Simulation summary

YCu$_2$P$_2$ [P4/nmm, tetragonal] was studied in PBEsol, where its density of states within about 0.4 eV of the Fermi level equals 0.254 states/eV per atom.
Fe$_2$Pt$_2$PdNi$_2$ [C2/m, monoclinic] was studied in r²SCAN+rVV10 (remark: doubtful: it includes the strain energy of another functional's geometry), where its formation energy equals -0.18 eV/atom.
YPdAs [P6$_3$mc, hexagonal] was studied in SevenNet-0 (machine-learned potential) (remark: without LO-TO splitting), where its highest zone-center phonon frequency equals 183 cm-1.
Within MACE-MPA-0 (machine-learned potential), MnCu4S5 [I-4] is found to have a bulk modulus of 71 GPa.
Pd$_4$Au$_4$Ag [I4/mmm, tetragonal] was studied in PBEsol, where its formation energy equals -0.08 eV/atom.
Within HSE06, a neutral Cd$_{Ba}$ center in Ba$_2$CdTeO$_6$ [R$\bar{3}$, rhombohedral] (supercell of 30 atoms) is found to have a mean outward shift of the defect site's first shell of neighbours of 0.002 Å and a largest shift of a host atom of 0.485 Å.
Within PBE0-1/3, a neutral Va$_{S}$ center (4-fold site) in Pb$_4$S$_2$SeTe [C2, monoclinic] (supercell of 32 atoms) is found to have a calculated widest gap near the Fermi level of 1.141 eV and a calculated gap between filled and empty levels of 1.141 eV.
Within r²SCAN+D3(BJ)-ATM, a Cl$_{S}$ center in a sheet of Mo$_2$SSe$_2$Te (1 out of 6) (remark: doubtful) is found to have a work function of 4.11 eV.
A neutral Va$_{Hf}$ center (7-fold site) in Hf$_5$CuSb$_3$ [P6$_3$/mcm, hexagonal] (36-atom supercell, referenced to the pure elements) was studied in r²SCAN+D3(BJ)-ATM (remark: doubtful: it includes the strain energy of another functional's geometry), where its formation energy equals 1.77 eV.
A Sr$_{Ca}$ center in triclinic CaGe$_2$O$_5$ (1 out of 4) was studied in r2SCAN, where its lattice constant a equals 5.465 Å, its lattice constant b equals 5.561 Å, its lattice constant c equals 6.893 Å, its mean distance from the doped site to its 8 nearest neighbours equals 2.560 Å and its change in volume per atom equals 1.522 %.
Within HSE06, a neutral O vacancy in Ti3InO [Cmcm] (30-atom cell, from the pure elements) (remark: doubtful: it includes the strain energy of another functional's geometry) is found to have a formation energy of 5.92 eV.
Sn4Hf3ZrS12 [Pm] was studied in r2SCAN (remark: doubtful), where its mean electron effective mass equals 0.78 m_e.